Computed values

| crystal | space group | case | method | remark | result | lab value |
|---|---|---|---|---|---|---|
| Hf2N2O(001) | #15 | 9.6 Å thick film | r²SCAN | - | average nearest-neighbour interatomic distance 2.026 angstrom; film thickness measured between the outermost atomic centers 8.351 angstrom; shortest interatomic distance d_min 1.937 angstrom | - |
| Sr4SeS3 | Pm-3m | - | LDA | - | εs 11.6 | - |
| anti-CdI2-type Ti2O | P-3m1 | (10-11) surface, 11.4 Å film | r²SCAN | - | surface energy per unit area 1.82 J m-2 | - |
| HgCd2MgSe4(010) | #8 | 10.7 Å thick film | WC | doubtful: it includes the strain energy of another functional's geometry | surface energy per unit area 0.33 J m-2 | - |
| Cd3SSe2 | I-4m2 | (100) surface, 6.5 Å film | PBE | - | electron affinity 4.21 eV | - |
| 1T-TaS2 | P-3m1 | sheet, 1 layer | PBE+D3(BJ) | - | cleavage energy 0.59 J m-2 | - |
| Co3Fe(111) | #221 | 6.0 Å thick film | MEAM (force field) | - | surface energy per unit area 2.13 J m-2 | - |
| CuNi | - | (101)-oriented slab, approximately 8 Å thick, {111} in cubic notation, with ruthenium replacing the outermost copper | PBE | - | N(E) within ~0.2 eV of EF 1.495 states/eV per atom | - |
| Nb3Ta(110) | #225 | 9.3 Å thick film | PBEsol | - | N(E) within ~0.2 eV of EF 1.313 states/eV per atom | - |
| Ga5AlN6 | P31m | - | PBE | - | lattice parameter along the a axis 5.546 angstrom; unit-cell edge length c 5.210 angstrom; theoretical density 5.498 g/cm3; average nearest-neighbour interatomic distance 1.940 angstrom; shortest interatomic distance d_min 1.905 angstrom | - |
| alpha-KHF2(100) | #140 | 13.7 Å thick film | LDA | - | electron affinity 1.61 eV | - |
| Pd3Gd | #221 | - | PBEsol | - | mean Fermi velocity ⟨vF⟩ 4.672 10⁵ m/s; highest spin moment of any atom 6.805 μB | - |
| HfTiN | Cmmm | (010) surface, 14.9 Å film | r²SCAN | - | surface energy per unit area 2.80 J m-2 | - |
| Ge3Si3N8 | R3 | Ga substituting for Ge, 1 in 6 | mBJ | - | total spin magnetic moment of the cell 1 μB; highest spin moment of any atom 0.460 μB | - |
| NaSbSSe | R3m | (11-20) surface, 10.2 Å film | HSE06@PBE | - | electron affinity 3.46 eV | - |
| Nb6AlAu | Pm-3 | - | PET-MAD-S 1.6 (machine-learned potential) | - | V/N 17.7 Å3/atom | - |
| SnC | #186 | with +0.8% equibiaxial strain applied parallel to (0001) | PBEsol | - | lattice parameter along the a axis 3.585 angstrom; unit-cell edge length c 11.59 angstrom | - |
| Al4Li5(10-10) | #164 | 3.8 Å thick film | PBEsol | - | N(E) within ~0.2 eV of EF 0.443 states/eV per atom | - |
| RuMo(11-20) | #187 | 5.5 Å thick film | PBEsol | - | N(E) within ~0.2 eV of EF 1.142 states/eV per atom | - |
| Al5P3Sb2(100) | #119 | 8.1 Å thick film | PBEsol | - | ionization potential 4.92 eV | - |
| Hf2BiLiO6 | #146 | - | SevenNet-l3i5 (machine-learned potential) | - | E_form -2.70 eV/atom | - |
| anatase HfO2(100) | #141 | 4.0 Å thick film | PBE0@PBE | - | calculated bandgap 6.71 eV | bulk HfO2 (phase not stated): band gap 5.8 eV (approximate) |
| SnSiO4 | I-4 | Ag substituting for Si, 1 in 5 | r²SCAN | - | total spin magnetic moment of the cell 1 μB; highest spin moment of any atom 0.173 μB | - |
| In2CS | R3m | - | r²SCAN | - | V/N 21.0 Å3/atom | - |
| InAlSc3N5 | #8 | - | r²SCAN | - | E_form -1.51 eV/atom | - |
| beta-FeP4(001) | - | 19.2 Å thick film | PBEsol | doubtful | WF 5.17 eV | - |
| Ni3CoSi8 | #47 | - | LDA (VWN) | - | N(E) within ~0.4 eV of EF 0.184 states/eV per atom | - |
| AlBAs2 | R3m | (11-20) surface, 16.4 Å film | HSE06 | - | electron affinity 4.19 eV | - |
| Ge5STe4 | Cm | (010) surface, 4.1 Å film | HSE06@PBE | doubtful | calculated direct gap Eg,dir 0.909 eV | - |
| MgInAlO4 | R3m | Hg substituting for Al, 1 in 4 | PBEsol | - | calculated largest energy gap near the Fermi level 1.316 eV; calculated energy gap between occupied and unoccupied states 0.000 eV | - |
| B4 ZnO(10-10) | - | 11.4 Å thick film | PBE | - | surface energy per unit area 0.85 J m-2 | - |
| rhombohedral Sb(11-20) | #166 | 6.6 Å thick film | PBE | - | average nearest-neighbour interatomic distance 2.801 angstrom; film thickness measured between the outermost atomic centers 4.093 angstrom; shortest interatomic distance d_min 2.695 angstrom | - |